Computed values

| Crystal | Space group | System | Functional | Remark | A_iso(¹³C) [MHz] | b(¹³C) (where A∥ = a + 2b) [MHz] | N↑ − N↓ in the atom's Voronoi cell [electrons] |
|---|---|---|---|---|---|---|---|
| 4H-carborundum | - | vanadium substitutional on silicon next to a sulfur substitutional on carbon, 4H polytype, charge +2, spin 1/2, on the quasi-cubic site of C and the quasi-cubic site of Si, about Cs symmetry, nucleus: C with 3 Si at 1.86 to 1.87 Å and 1 V at 1.95 Å, 1.95 Å from the atom with the most spin, mean of 2 alike | PBEsol on HSE06 geometries | - | -10.1 | 3.37 | 0.023 |
| carbon | Fd3̄m | carbon–arsenic complex (Cᵢ–As_C), charge 0, spin 1/2, about Cs symmetry, nucleus: C with 4 C at 1.45 to 1.59 Å, 2.27 Å from the atom with the most spin, mean of 2 alike | PBEsol on HSE06 geometries | its atoms moved far from the named sites | 27.9 | 3.34 | 0.028 |